Simulation summary

According to r2SCAN+D3(BJ), C$_{4}$H$_{16}$Cl$_{6}$N$_{2}$Pt (space group Immm) (uniaxially strained by -1.6% along [100]) (remark: doubtful) has a harmonic mean of the directional hole effective masses of 4.703 m₀.